formula; symmetry; functional; plasma energy ħω_p [eV]; RMS Fermi velocity [×10⁵ m/s]; ρ_0 × λ [×10⁻¹⁶ Ω m²]; plasma frequency along the direction where it is lowest [eV]; ω_p,max [eV]; ρ_0λ along the best axis [×10⁻¹⁶ Ω m²]
PtNi₂Ge; I4/mcm, No. 140; r²SCAN; 1.90; 2.25; 32.2; 1.82; 1.94; 32.0
BiGa₃Pd₄La₂; P4̄m2, No. 115; r²SCAN; 3.79; 4.52; 16.7; 2.08; 4.40; 12.5
Mg₂Ca₄Ba; Cmmm, No. 65; r²SCAN; 3.30; 4.00; 19.4; 3.20; 3.43; 18.3
Zr2PdCu3In2; P-4m2; r²SCAN; 3.89; 6.33; 21.2; 3.84; 3.98; 21.0